Computed values

compound & symmetry & method & E$_{g}$ (HSE06) [eV] & observed \\
\hline
MgMnGe & P4/nmm & HSE06 & 0.00 & - \\
Na$_{2}$OsTaO$_{6}$ & P2$_{1}$/c & HSE06 & 1.07 & - \\
Eu$_{2}$BN$_{2}$Br & Pnnm & HSE06 & 1.80 & - \\
Tl$_{2}$CuFeCl$_{6}$ & Fm$\bar{3}$m & HSE06 & 1.69 & - \\
NiO (nickel oxide) & P6$_{3}$/mmc & HSE06 & 4.43 & NiO (rock salt, Fm-3m): band gap 3.7 eV \\
Zn$_{3}$Fe$_{3}$O$_{8}$ & C2/m & HSE06 & 1.03 & - \\
RuCrSr$_2$O$_5$ & I4mm, no. 107 & HSE06 & 0.35 & - \\
Na2Ba2Ir2O9 & P-3m1 & HSE06 & 1.85 & - \\
Na$_{8}$Fe$_{3}$S$_{8}$ & C2 & HSE06 & 2.49 & - \\
Ca$_{4}$Mn$_{2}$RuO$_{9}$ & P1 & HSE06 & 1.60 & - \\
CeU$_{2}$O$_{6}$ & P$\bar{1}$ & HSE06 & 1.28 & - \\
Eu$_{2}$H$_{2}$(BH$_{4}$)Cl & Cm & HSE06 & 2.56 & - \\